Calculated properties

According to r2SCAN with HSE06 band edges, Vac_O in Na₈Ga₂O₇ (space group No. 14) (4e site (0.04, 0.65, 0.61)) (remark: further charges may be stable) has a zero-phonon line for electron capture in charge state +2 of 2.02 eV, a d_FC (electron capture, initial charge state +2) of 1.17 eV, an average phonon energy for electron capture in charge state +2 of 32 meV, a Huang–Rhys factor S (lower bound, electron capture, q = +2) of 35.9, a classical NMP barrier (e⁻ capture, initial charge state +2) of 0.15 eV and an emission peak energy for radiative electron capture in charge state +2 of 0.85 eV.
According to r2SCAN+rVV10 with HSE06 band edges, Vac_Zr in 1T-zirconium disulfide (remark: further charges may be stable) has a zero-phonon line for electron capture in charge state -1 of 0.95 eV, a d_FC (electron capture, initial charge state -1) of 0.30 eV, an average phonon energy for electron capture in charge state -1 of 29 meV, a Huang–Rhys factor S (lower bound, electron capture, q = -1) of 10.3, a classical NMP barrier (e⁻ capture, initial charge state -1) of 0.35 eV and an emission peak energy for radiative electron capture in charge state -1 of 0.65 eV.
At the r2SCAN with HSE06 band edges level, S on O's site in In3PO4 (space group P63) (site 2b at 1/3 2/3 0.19) (remark: further charges may be stable) shows a zero-phonon line (ZPL) for hole capture at q = -2 of 1.02 eV, a reorganisation energy λ for hole capture by a centre of charge -2 of 0.28 eV, a mean phonon energy of the q → q + 1 hole-capture transition with q = -2 of 18 meV, a classical barrier ΔE_b for non-radiative hole capture in the -2 charge state of 0.48 eV, an emission peak energy for radiative hole capture in charge state -2 of 0.74 eV and a free-to-bound emission linewidth at room temperature (hole capture in charge state -2) of 0.29 eV.
At the r2SCAN+rVV10 with HSE06 band edges level, Vac_Te in zinc telluride (space group No. 216) shows a zero-phonon line (ZPL) for hole capture at q = +1 of 1.32 eV, a reorganisation energy λ for hole capture by a centre of charge +1 of 0.78 eV, a mean phonon energy of the q → q + 1 hole-capture transition with q = +1 of 12 meV, a Huang–Rhys factor (lower bound) for hole capture in the +1 charge state of 65.6, a classical barrier ΔE_b for non-radiative hole capture in the +1 charge state of 0.09 eV and an emission peak energy for radiative hole capture in charge state +1 of 0.53 eV.
At the r2SCAN with HSE06 band edges level, Cl_S in silver thiophosphate (space group No. 31) (on the 4b lattice site at 0.22, 0.66, 0.57) (remark: further charges may be stable) shows a zero-phonon line (ZPL) for hole capture at q = -1 of 1.25 eV, a reorganisation energy λ for hole capture by a centre of charge -1 of 0.46 eV, a mean phonon energy of the q → q + 1 hole-capture transition with q = -1 of 29 meV, a Huang–Rhys factor (lower bound) for hole capture in the -1 charge state of 15.8, a classical barrier ΔE_b for non-radiative hole capture in the -1 charge state of 0.34 eV and an emission peak energy for radiative hole capture in charge state -1 of 0.79 eV.
At the HSE06 level, Vac_Si in benitoite-type BaSi₄O₉ (Wyckoff position 6k (0.45, 0.03, 0.25)) shows a zero-phonon line for electron capture in charge state -1 of 3.20 eV, a d_FC (electron capture, initial charge state -1) of 2.12 eV, an average phonon energy for electron capture in charge state -1 of 98 meV, a Huang–Rhys factor S (lower bound, electron capture, q = -1) of 21.8 and a classical NMP barrier (e⁻ capture, initial charge state -1) of 0.14 eV.
According to r2SCAN with HSE06 band edges, Si on B's site in Ba2Ho(BO3)2Cl (space group P21/m) (site 2e at 0.62 0.25 0.27) has a zero-phonon line (ZPL) for hole capture at q = 0 of 4.29 eV, a reorganisation energy λ for hole capture by a centre of charge 0 of 2.39 eV, a mean phonon energy of the q → q + 1 hole-capture transition with q = 0 of 50 meV, a classical barrier ΔE_b for non-radiative hole capture in the 0 charge state of 0.38 eV, an emission peak energy for radiative hole capture in charge state 0 of 1.90 eV and a free-to-bound emission linewidth at room temperature (hole capture in charge state 0) of 0.94 eV.
According to r2SCAN+rVV10 with HSE06 band edges, Sr vacancy in rock-salt SrSe (space group Fm-3m) has a zero-phonon line for electron capture in charge state -1 of 2.08 eV, a d_FC (electron capture, initial charge state -1) of 0.43 eV, an average phonon energy for electron capture in charge state -1 of 19 meV, a Huang–Rhys factor S (lower bound, electron capture, q = -1) of 23.0, a classical NMP barrier (e⁻ capture, initial charge state -1) of 1.56 eV and an emission peak energy for radiative electron capture in charge state -1 of 1.65 eV.